DFT results

According to r2SCAN, TaGa in Cmmm, no. 65 (remark: doubtful) has a density of states within about 0.2 eV of the Fermi level of 0.348 states/eV per atom.